DFT results

r2SCAN+D3(BJ)-ATM predicts that Bi_Te (next to 3 Hg and 1 Zn) in MgHg2ZnTe4 (space group R3m) (sublattice concentration 1/16) (remark: doubtful: the moment doesn't fit the electron count, so bands are partly filled on this k-mesh) has a net spin magnetic moment per cell of 0.556 Bohr magnetons and a largest atomic spin magnetic moment of 0.105 Bohr magnetons.